{"formula": "tetragonal AgCu2I4 (silver copper iodide)", "sg": "P-42m", "case": "(001) in-plane biaxial strain of +2.4%", "xc": "DFT-HSE06", "remark": "doubtful: the k-mesh, or the interpolation on it, may be too coarse", "density of states within about 0.2 eV of the Fermi level [states/eV per atom]": 0.810}
{"formula": "tetragonal Sr2Fe2OS2Cl2", "sg": "I4/mmm", "xc": "MACE-MPA-0 (machine-learned potential)", "remark": "without LO-TO splitting", "top optical phonon [cm-1]": 285}
{"formula": "rhombohedral Sr2PtAl intermetallic", "sg": "R3m", "case": "-2% uniaxial deformation along [11-20]", "xc": "r2SCAN+SOC", "density of states within about 0.2 eV of the Fermi level [states/eV per atom]": 0.769, "mean Fermi velocity [10⁵ m/s]": 4.195}
{"formula": "tetragonal Ge5C3", "sg": "I-42m", "xc": "PET-OMat-S+D3(BJ) (machine-learned potential)", "elastic constant C44 [GPa]": 130.6, "Poisson's ratio (Hill average)": 0.196, "Vickers hardness (empirical estimate) [GPa]": 15.65, "longitudinal speed of sound in a polycrystal [km/s]": 6.864, "transverse speed of sound in a polycrystal [km/s]": 4.220, "elastic Debye temperature [K]": 572.0}